Calculated properties

Crystal & System & Theory & Remark & Result \\
\hline
bare Ru(0001) surface & reaction C4H7O2* + H2O → nPrCOOH + OH* at a full inhibitor layer of butanoic acid (bound by nPrCOOH → C4H7O2* + ½ H2; 6.3 per nm²), 1.57 nm² cell & r2SCAN+rVV10 & this method missed its lab check on layers' densities and losses & reaction energy (from the separated reactants to the adsorbed products) 0.16 eV; reaction energy (from the separated reactants to the separated products) 1.67 eV; desorption energy of the gaseous product 1.51 eV \\
H-passivated Ge(100)-2×1 with each dimer atom bonded to one H & reaction Ge-H* + B2H6 → Ge-B2H5* + H2, 1.28 nm² cell & ωB97M-V//r2SCAN+rVV10 with a CCSD(T) cluster correction & not checked against measurements; other bonds change too & reaction energy (from the separated reactants to the adsorbed products) -0.17 eV; reaction energy (from the separated reactants to the separated products) -0.11 eV; desorption energy of the gaseous product 0.06 eV \\
bare Cu(111) surface & reaction MoO2(acac)2 → MoO2(acac)* + acac* (MoO2(acac)2 = bis(acetylacetonato)dioxomolybdenum), 1.48 nm² cell & r2SCAN+rVV10 & not checked against measurements & reaction energy (from the separated reactants to the adsorbed products, with the surface annealed) -1.71 eV \\
amorphous HfO2 surface with an OH density of 6.7 nm⁻² & reaction MoOCl4 → MoOCl4* (in which the surface's O-H bond parts), 1.19 nm² cell & optB88-vdW//r2SCAN+rVV10 & not checked against measurements; one patch of a glass that a learned potential made; other bonds change too & reaction energy (from the separated reactants to the adsorbed products) -2.11 eV \\
bare W(110) surface & reaction MoCl5 → MoCl4* + Cl* at a full inhibitor layer of pinacolborane (bound by HBpin → BC6H12O2* + ½ H2; 2.7 per nm²), 1.48 nm² cell & r2SCAN+rVV10 & not checked against measurements; the inhibitors move aside, over an unknown barrier & reaction energy (from the separated reactants to the adsorbed products) -3.81 eV \\
bare TiN(100) & reaction MoCl5 → MoCl4* + Cl* at a full inhibitor layer of benzenethiol (bound by PhSH → C6H5S* + ½ H2; 2.8 per nm²), 1.78 nm² cell & rev-vdW-DF2//r2SCAN+rVV10 & not checked against measurements; the inhibitors move aside, over an unknown barrier & reaction energy (from the separated reactants to the adsorbed products) -2.48 eV \\
Mo(110) with a (2×1) overlayer of 0.5 ML O in threefold hollow sites & reaction Ru(tmm)(CO)3 → C7H5O3Ru* + H* (by C-H scission, on the surface's metal atoms; Ru(tmm)(CO)3 = tricarbonyl(trimethylenemethane)ruthenium), 1.12 nm² cell & optB88-vdW//r2SCAN+rVV10 & not checked against measurements & reaction energy (from the separated reactants to the adsorbed products) -0.80 eV \\
disordered RuO2 adlayer on Ru(0001) with surface OH coverage of 3.8 per nm² (model of native RuOx on Ru) & reaction O-H* + Ru(tmm)(CO)3 → O-Ru(CO)3(tmm·H)* (Ru(tmm)(CO)3 = tricarbonyl(trimethylenemethane)ruthenium) at a full inhibitor layer of 3-hexyne (bound by hexyne → C6H10*; 0.6 per nm²), 1.57 nm² cell & r2SCAN+rVV10 & not checked against measurements; one patch of a glass that a learned potential made & reaction energy (from the separated reactants to the adsorbed products) -1.55 eV \\
amorphous SiO2 surface with an OH density of 4.1 nm⁻² & reaction O-H* + Ru(EtCp)2 → O-Ru(EtCp)* + EtCpH (Ru(EtCp)2 = bis(ethylcyclopentadienyl)ruthenium) at a full inhibitor layer of (dimethylamino)dimethyl(octyl)silane (bound by SiMe2(nOct)(NMe2) + H* → SiC10H23* + C2H7N; 2.8 per nm²), less one molecule per cell,, 1.45 nm² cell & r2SCAN+rVV10 & not checked against measurements; one patch of a glass that a learned potential made; the reference layer relaxed to a lower form; the slab has a lower form & reaction energy (from the separated reactants to the adsorbed products) 0.86 eV \\
wz-CoO(0001) with 5.7 bridging OH nm⁻², as a model of the native oxide on cobalt & reaction Ru(tmm)(CO)3 → C7H5O3Ru* + H* (by C-H scission, and then H2O leaves to the gas; Ru(tmm)(CO)3 = tricarbonyl(trimethylenemethane)ruthenium) at a full inhibitor layer of 3-hexyne (bound by hexyne + H* → C6H11*; 2.8 per nm²), 1.40 nm² cell & rev-vdW-DF2//r2SCAN+rVV10 & not checked against measurements; this method nearly closes the oxide's gap & reaction energy (from the separated reactants to the adsorbed products) 2.16 eV; reaction energy (from the separated reactants to the separated products) 3.14 eV \\
amorphous Al2O3 with 7.2 OH per nm² & reaction GeCl4 → GeCl3* + Cl* (with one of the surface's OH pulled off it and onto the Ge, so that the unit has no bond to the surface), 1.11 nm² cell & r2SCAN+rVV10 & not checked against measurements; a product has no bond to the surface, and might desorb; one patch of a glass that a learned potential made; the slab has a lower form & reaction energy (from the separated reactants to the adsorbed products) -1.12 eV \\
amorphous Si3N4 with 4.3 NH2 and 4.3 NH per nm² & reaction N-H* + HfCl4 → N-HfCl3* + HCl at a full inhibitor layer of (3-aminopropyl)triethoxysilane (bound by APTES → SiC9H22NO3* + H*; 1.7 per nm²), less one molecule per cell,, 1.16 nm² cell & rev-vdW-DF2//r2SCAN+rVV10 & not checked against measurements; its edge-sharing tetrahedra may be unusually reactive; one patch of a glass that a learned potential made; the slab has a lower form & reaction energy (from the separated reactants to the adsorbed products) -1.47 eV \\
Si0.5Ge0.5(100)-(2×1), with one H on each dimer atom & reaction Si-H* + GeCl4 → Si-Cl* + GeHCl3, 1.22 nm² cell & optB88-vdW//r2SCAN+rVV10 & not checked against measurements; one random arrangement of the alloy & reaction energy (from the separated reactants to the adsorbed products) -0.80 eV; reaction energy (from the separated reactants to the separated products) -0.44 eV; desorption energy of the gaseous product 0.36 eV \\
hydroxylated hexagonal La2O3(0001), with 10.0 OH per nm² & reaction HfCl4 → HfCl3* + Cl* at a full inhibitor layer of butanethiol (bound by BuSH + OH* → C4H9S* + H2O; 5.8 per nm²), less one molecule per cell,, 1.20 nm² cell & rev-vdW-DF2//r2SCAN+rVV10 & not checked against measurements; other bonds change too; the inhibitors move aside, over an unknown barrier; the slab has a lower form; the surface has many forms, and lower ones may exist & reaction energy (from the separated reactants to the adsorbed products) -1.17 eV \\
Si(100)-(2×1), with one H on each dimer atom, carrying the product of Si-H* + Ru(C6H6)(chd) → Si-Ru(C6H6)(chd·H)* & reaction Ru(C6H6)(chd·H)* + H2 → Ru(chd·H)(H2)* + C6H6 (with the co-reactant's H-H bond parted), 1.18 nm² cell & rev-vdW-DF2//r2SCAN+rVV10 & not checked against measurements & reaction energy (from the separated reactants to the separated products) -0.20 eV \\
bare Pt(111) surface & reaction Ru(acac)3 → Ru(acac)2* + acac* (Ru(acac)3 = tris(acetylacetonato)ruthenium), 1.67 nm² cell & rev-vdW-DF2//r2SCAN+rVV10 & not checked against measurements; a structure isn't fully relaxed; its electronic state is in doubt & reaction energy (from the separated reactants to the adsorbed products, with the surface annealed) -2.07 eV \\